Simulation summary

[r2SCAN+rVV10] bare Si0.5Ge0.5(100), with buckled dimers (p(2×2)), Cl atom (bonded to Mo, and to Si of the surface) of intact adsorbed MoO2Cl2, coverage 0.82 per nm² (remark: one random arrangement of the alloy; at best metastable, as a reacted form is lower): bond length d(Cl-Mo) = 2.56 Å, adsorbate–substrate bond distance d(Cl–Si) = 2.28 Å, height above the topmost non-hydrogen atom of the adsorbate-free surface = 1.6 Å